## clean (0001) surface of ruthenium, reaction HfCl4 → HfCl3* + Cl* at a full inhibitor layer of acetone (bound by acetone → C3H5O* + ½ H2; 4.4 per nm²), less one molecule per cell,, supercell area of 1.57 nm²
r2SCAN+rVV10 results
remark: not checked against measurements; from a constrained structure, not a true saddle; the inhibitors move aside, over an unknown barrier
energy of the transition state with respect to the separated reactants: -1.73 eV
E_TS(inhibited) − E_TS(uninhibited), each at its best site: 1.09 eV